DFT results

rev-vdW-DF2 predicts that an ordered monolayer of the thiol C11H22S (R-SH → RS* + ½ H2, R = undec-10-enyl) on bare W(110) surface (4.04 molecules per nm², 2 per cell) (remark: this kind of calculation missed its lab check; such tilts were far too large) has an average cant angle of the tails, measured from the surface normal of 45 degrees. rev-vdW-DF2 predicts that an ordered monolayer of the thiol C8H18S (R-SH → RS* + H*, R = octyl, H* on a surface anion) on bare rutile TiO2(110) (5.23 molecules per nm², 2 per cell) (remark: this kind of calculation missed its lab check; sensitive to the slab's thickness; such tilts were far too large; not every molecule is bonded to the surface; protons moved, so the layer isn't quite the equation's product) has an average cant angle of the tails, measured from the surface normal of 26.5 degrees. rev-vdW-DF2 gives an ordered monolayer of the amine C4H11N (R-NH2 → RNH2*, R = butyl) on clean monoclinic HfO$_{2}$(001) (2.53 molecules per nm², 2 per cell) (remark: this kind of calculation missed its lab check; such tilts were far too large; includes a rearrangement of the surface) an average cant angle of the tails, measured from the surface normal of 65 degrees. rev-vdW-DF2 gives an ordered monolayer of C6H6O (R-OH → RO* + H*, R = phenyl, H* on a surface anion) on adsorbate-free α-Al$_{2}$O$_{3}$(0001) (3.41 molecules per nm², 2 per cell) (remark: this kind of calculation missed its lab check; such tilts were far too large) an average cant angle of the tails, measured from the surface normal of 53 degrees. rev-vdW-DF2 gives an ordered monolayer of the thiol C11H24OS (R-SH → RS* + H*, R = 11-hydroxyundecyl, H* on a surface anion) on bare Cu2O(111) (4.84 molecules per nm², 3 per cell) (remark: this kind of calculation missed its lab check; such tilts were far too large; a non-stoichiometric surface may be more stable; the molecules pull a cation off the surface, and may etch it) an average cant angle of the tails, measured from the surface normal of 31.3 degrees. rev-vdW-DF2 predicts that an ordered monolayer of the alkyne C6H10 (R-C≡CH → RCC* + ½ H2, R = butyl) on bare Cu(100) (5.26 molecules per nm², 2 per cell) (remark: this kind of calculation missed its lab check; such tilts were far too large) has an average cant angle of the tails, measured from the surface normal of 16 degrees. rev-vdW-DF2 predicts that an ordered monolayer of the carboxylic acid C13H10O2 (R-COOH → RCOO* + ½ H2, R = biphenyl-4-yl) on bare Ru(0001) surface (4.54 molecules per nm², 2 per cell) (remark: this kind of calculation missed its lab check; such tilts were far too large) has an average cant angle of the tails, measured from the surface normal of 2.5 degrees. rev-vdW-DF2 predicts that an ordered monolayer of the phosphonic acid C12H27O3P (R-PO(OH)2 → RPO3H* + H*, R = dodecyl, H* on a surface anion) on clean monoclinic WO$_{3}$(001) (3.69 molecules per nm², 2 per cell) (remark: this kind of calculation missed its lab check; such tilts were far too large; protons moved, so the layer isn't quite the equation's product) has an average cant angle of the tails, measured from the surface normal of 49 degrees. rev-vdW-DF2 predicts that an ordered monolayer of the carboxylic acid C12H24O3 (R-COOH → RCOO* + ½ H2, R = 11-hydroxyundecyl) on bare Mo(110) surface (4.09 molecules per nm², 2 per cell) (remark: this kind of calculation missed its lab check; such tilts were far too large; a carboxylate has bent over, and binds through its carbon too) has an average cant angle of the tails, measured from the surface normal of 46.5 degrees. rev-vdW-DF2 gives an ordered monolayer of the alkene C20H40 (Si-H* + R-CH=CH2 → Si-CH2CH2R*, R = octadecyl) on H-terminated Si(111) (one H per surface Si atom) (5.21 molecules per nm², 2 per cell) (remark: this kind of calculation missed its lab check; such tilts were far too large) an average cant angle of the tails, measured from the surface normal of 39.5 degrees.